Simulation summary

Crystal  Symmetry  Theory  Result  measured
SrO  P3m1  DFT (r2SCAN)  calculated minimum vertical gap between the valence and conduction bands 2.34 eV  SrO (NaCl type, Fm-3m): smallest direct gap = 5.79 eV (single crystal, 2 K, direct gap at X point)
monoclinic MnCoPN$_{3}$  Cc, no. 9  hybrid DFT (HSE06)  calculated minimum vertical gap between the valence and conduction bands 2.65 eV  -
rhombohedral CoNiLa$_{2}$O$_{6}$  R$\bar{3}$, no. 148  r2SCAN+U  calculated minimum vertical gap between the valence and conduction bands 1.11 eV  -
tetragonal AlCsI$_{4}$  I4$_{1}$/a, no. 88  HSEsol  calculated minimum vertical gap between the valence and conduction bands 4.20 eV; calculated SOC-corrected band gap 4.02 eV; D$_{calc}$ 3.87 g/cm3; decomposition energy (negative if stable) 36 meV per atom  -